At the PET-OMAD-S+D3(BJ) (machine-learned potential) level, arsenic on the tin site in In2SnS in I-42d (1 in 8) shows a substitution energy of -0.31 eV. At the r2SCAN level, Zn substituting for Sn in SrSn2 in P-3m1 (1 in 18) shows a lattice constant a of 4.584 Å, a lattice constant c of 5.381 Å, a mean distance from the doped site to its 3 nearest neighbours of 2.669 Å and a change in volume per atom of -1.405 %. At the r²SCAN+D3(BJ)-ATM level, yttrium on the scandium site in rocksalt ScS (1 in 27) shows a substitution energy of -0.11 eV. According to HSE06, KBS2 in R-3c has a calculated widest gap near the Fermi level of 3.842 eV and a calculated gap between filled and empty levels of 3.842 eV. At the PET-OMat-S (machine-learned potential) level, SrRhNiGa2 in I-4m2 shows a lowest optical phonon at the zone centre (negative if imaginary) of 104.3 cm⁻¹. According to WC, selenium on the arsenic site in chalcopyrite CdSiAs2 (1 in 16) (remark: doubtful: it includes the strain energy of another functional's geometry) has a substitution energy of 0.35 eV. At the mBEEF level, ZrV2Mn in Immm shows a volume of 14.5 Å³/atom. At the HSE06+D3 level, Te2O3Cl2 in P-1 shows a density of 4.174 g/cm³, a mean distance to the nearest neighbour of 2.032 Å, a lattice constant a of 5.757 Å, a lattice constant b of 6.848 Å, a lattice constant c of 8.287 Å and a mean distance from Cl to its nearest neighbour of 2.403 Å.